When rhombohedral FeV₃Nb₂ (space group R-3m) (+1.6% (0001) biaxial strain, out-of-plane dimension fixed) is calculated with DFT-PBEsol, the calculated band gap is 0.00 eV. When CaLaAuSSe2 (space group Cmcm) (at 6 GPa) is calculated with WC, the calculated band gap is 1.23 eV. When cubic BiBaO₃ (space group Pm-3m) (external pressure of 16 GPa) is calculated with mBEEF, the calculated band gap is 0.00 eV. When D019 Fe3Ge (space group P63/mmc) (spins up-up-down-down) is calculated with DFT-PBEsol, the calculated band gap is 0.00 eV. When Mg2Sn4Se5Te (space group P3m1) is calculated with DFT-HSE06 (remark: doubtful), the calculated band gap is 0.25 eV. We ran HSEsol on monoclinic C₆H₉NO₄S (space group P2₁/c) and found that its calculated band gap is 4.83 eV. We ran DFT-HSE06 on monoclinic MnNaO₂ (space group P2/c) (uniaxial strain ε = +1.5% along [001]) and found that its calculated band gap is 3.51 eV. We ran TASK on orthorhombic Li₂RbBrCl₂ (space group Immm) (uniaxial strain ε = +1.6% along [010]) and found that its calculated band gap is 8.15 eV.